{"compound": "Hf3SrBa2O9", "space_group": "No. 123", "method": "rev-vdW-DF2", "theoretical direct band gap [eV]": 4.035}
{"compound": "Pt7Mn", "space_group": "No. 139", "system": "+1.5% uniaxial strain along [110]", "method": "AM05", "magnetic moment [μB/atom]": 0.54}